perovskite KVF3, start: r²SCAN by spin-polarised G0W0 from r2SCAN (with PBEsol+U's spin-orbit coupling added) => r2SCAN+G0W0 band gap with SOC 4.84 eV, CBM spin splitting (G0W0+SOC, r²SCAN starting point) 0.00 eV, r2SCAN+G0W0+SOC separation between the conduction band edge and the lowest unoccupied d state 2.03 eV
InVTe3 (C2/m) by r2SCAN+rVV10 => maximum local magnetic moment 2.28 μB, magnetization 0.00 T, magnitude of the spin polarisation P at the Fermi energy 0.00 %, lowest energy among non-FM spin configurations, referenced to FM -10 meV per magnetic atom
Bi6RuO12 (P-1) by r²SCAN => bulk modulus 81 GPa
W3Be4B4 (I4/mmm) by r²SCAN => atomic volume 8.9 Å3/atom